Calculations on an isolated pair of neutral Si and Sb atoms (lowest electronic state found, spin-unrestricted) with scalar-relativistic MP2 (remark: unlike r2SCAN's) yield a twice the total spin projection (2S_z) at 0.45 Å of 1.
With rev-vdW-DF2, we obtain for SiH<sub>3</sub>Cl on the Si-terminated tetragonal MoSi<sub>2</sub>(112) surface at an initial O coverage of 12.1 atoms/nm² (simulation cell of 1.24 nm² in the surface plane) (remark: the surface itself rearranges; the layer has a lower arrangement that the search missed; may include a further rebuilding of the surface) a d<sub>min</sub>(Cl–Si), adsorbate Cl to surface Si of 2.52 Å, an internal Si-H bond length of the adsorbate of 1.48 Å and an internal Si-Cl bond length of the adsorbate of 2.14 Å.
Calculations on gaseous RuMeCl2 (name: dichloro(methyl)ruthenium) with ωB97X-D3(BJ) yield a stockholder (Hirshfeld) charge on Ru of 0.54 e, a charge on the methyl ligand from Hirshfeld population analysis of -0.06 e, a Hirshfeld charge per Cl atom of -0.24 e, a net Hirshfeld spin population at the Ru site of 2.56, a Hirshfeld spin on the Me ligand of -0.02 and a Hirshfeld spin density on each chlorine atom of 0.23.
Calculations on the reaction HCl* → Cl* + H* on Al/Ni-terminated NiAl(110) precovered with 8.5 O per nm² (simulation cell of 0.94 nm² in the surface plane) with rev-vdW-DF2 (remark: not checked against measurements; the surface itself rearranges; the layer rearranges into a higher form than its reference, and a lower one may exist) yield a reaction energy at infinite separation of the adsorbed species of -0.48 eV.
Calculations on an O atom (bonded to 2 In and 1 Ga; 3.44 Å from the defect) at interstitial H (charge +1; as a hydroxyl; nearest metals In at 2.7 Å, In at 2.7 Å, Ga at 2.8 Å, In at 2.8 Å and In at 2.9 Å) in non-crystalline In-Ga oxide of metal composition In:Ga = 1:1 with HSE06 on r2SCAN geometries (remark: such values missed their lab check; a learned potential made the glass; includes a lasting rearrangement of the glass) yield a ¹⁷O quadrupolar coupling constant C_Q of 5.09 MHz.
Calculations on the gas-phase ion-pair formation e⁻ + Fe(CO)2(NO) → Fe(CO)(NO)⁻ + CO⁺ + e⁻ with PBE0-D3(BJ)//ωB97X-D3(BJ) (remark: not checked against measurements) yield a reaction threshold energy from thermochemistry at 0 K of 14.10 eV.
With r2SCAN on HSE06 geometries, we obtain for the complex formed by an interstitial H atom and an Al substitutional on Hf in monoclinic HfO<sub>2</sub> (space group P2<sub>1</sub>/c, #14) (charge -1, spin 1/2, about C1 symmetry, nucleus: Al with 6 O at 1.87 to 2.13 Å, part of the defect, 4.24 Å from the atom with the most spin) (remark: this charge is never the stable one; the isotropic part lacks core polarization) a ²⁷Al isotropic hyperfine coupling constant of 0.45 MHz and an axial part b of the aluminum-27 hyperfine interaction (A∥ = A<sub>iso</sub> + 2b) of 0.10 MHz.
With BEEF-vdW on rev-vdW-DF2 geometries, we obtain for an ordered monolayer of the alkene C20H40 (Si-H* + R-CH=CH2 → Si-CH2CH2R*, R = octadecyl) on (2×1)-reconstructed Si(100) surface with each dimer atom capped by a single H (packing density 3.38 molecules/nm², 2 per supercell) (remark: not checked against measurements) an average reaction energy per adsorbate (uncoated surface and gas as reference, negative = favourable) of -2.11 eV.